First-principles data

Formula	Symmetry	System	Method	Remark	Surface energy per unit area [J/m2]	experiment
Au(110) surface	Fm-3m	13.0 Å film	GGA-PBEsol	-	1.24	Au (Fm-3m): mean surface energy = 1.37 J/m² (measurement temperature uncertain)
Co3Al4	C2/m	(001) surface, 13.5 Å film	PW91	doubtful: it includes the strain energy of another functional's geometry	1.71	-